a shorted capacitor of polar (Pca21) Hf0.5Zr0.5O2 (001) between Mo(110) electrodes, 8 cation planes thick, ordered alloy, bcc Mo strained to fit the film, abrupt single-domain model, polarization counted from cubic fluorite, with 1/6 O added for each outermost cation at its top interface, polarized away from the top interface by r²SCAN+rVV10 (remark: not checked against measurements) → ΔΦBn (top interface, vs. stoichiometric interface) -0.17 eV
shorted metal-ferroelectric-metal structure of Pca2_1 Hf₀.₅Zr₀.₅O₂(111) with Ru(0001) as top and bottom electrodes, 6 cation planes thick, ordered alloy, hcp Ru strained to fit the film, abrupt single-domain model, polarization counted from cubic fluorite, with La in place of all the outermost cations and 1/2 O removed for each outermost cation at its top interface, polarized toward the top interface by LDA on r²SCAN+rVV10 geometries (remark: not checked against measurements) → ΔΦBn (top interface, vs. stoichiometric interface) 0.17 eV